HSE06 gives Mg3Cu2Pb (space group P4/mmm) a density of states within about 0.2 eV of the Fermi level of 0.297 states/eV per atom.
PBEsol gives MgAuAgIn (space group F4̄3m) (using the MgIrAgIn cell parameters) a density of states within about 0.2 eV of the Fermi level of 0.206 states/eV per atom, a mean Fermi velocity of 13.81 10⁵ m/s, a Drude plasma energy (mean over directions) of 7.870 eV and a resistivity times mean free path, ρλ (mean over directions) of 11.26 10⁻¹⁶ Ω m².